Crystal; Space group; System; Theory; Remark; Result; measured
zinc-blende ZnS; F-43m; +1.6% uniaxial strain along [001], other dimensions held; SCAN; -; reciprocal of the direction-averaged inverse hole effective mass 0.390 m0; unstrained ZnS (zincblende, F-43m): hole mass 0.59 m_e (300 K)
TaReS2Se2; P3m1, #156; -; DFT-PBEsol; -; D(E) averaged from about 0.2 eV below to about 0.2 eV above E_F 0.765 states/eV per atom; -
VSbCl; P3m1, #156; -; vdW-DF-cx; not the ground state; "average band velocity magnitude at E_F 1.692 10⁵ m/s; max. atomic spin moment m_s 0.982 Bohr magnetons"; -
MoTe2; -; 2D sheet, isotropic in-plane strain of +1.2%; DFT-PBE; without LO-TO splitting; highest optical phonon frequency at Γ 284 cm-1; -